DFT results

| crystal | case | method | remark | entropy of the singlet transition state relative to the separated reactants at 298 K and 1 bar [J/(mol K)] | zero-point energy of the singlet transition state relative to the separated reactants [kJ/mol] |
|---|---|---|---|---|---|
| gas-phase reaction Hf(N(CH3)2)3Cp + cyclo[NHSiH2NHSiH2] → Hf(NHSiH2NHSiH2(cyclo[CHCHCHCHCH]))(N(CH3)2)3 | second reactant: a molecular model of a silazane ring of two Si; surface modeled: silicon nitride | ωB97X-D3(BJ) | another of the model's groups binds in the highest saddle, which may lie too low; a structure keeps a stray imaginary mode | -206.5 | 7.0 |